DFT results

## La₂CuZn₃ (Pmm2)
r²SCAN results
K_0: 59 GPa

## ZnFe₂(SeO₃)₄ (Pc)
r2SCAN+U results
magnetization M: 0.0 Bohr magnetons per atom